Calculated properties

We ran r2SCAN molecular dynamics on the recoil ejection of O from the surface of O-modified Al(111) (4.8 O nm⁻² added to the bare surface) (kick along the outward normal to the O atom, which has 3 O-Al bonds to the surface and lies 0.01 Å below the highest atom, 0.83 nm² cell at 0 K, one trajectory after a recoil of 9.763 eV) and found that its magnetic moment within the O's atomic spheres (at 5.07 fs) is 0.00 μB, its magnetic moment within the O's atomic spheres (at 10.79 fs) is 0.00 μB, its magnetic moment within the O's atomic spheres (at 16.62 fs) is 0.66 μB, its magnetic moment within the O's atomic spheres (at 25.4 fs) is 0.98 μB, its magnetic moment within the O's atomic spheres (at 36 fs) is 1.15 μB and its magnetic moment within the O's atomic spheres (at 46.19 fs) is 1.22 μB.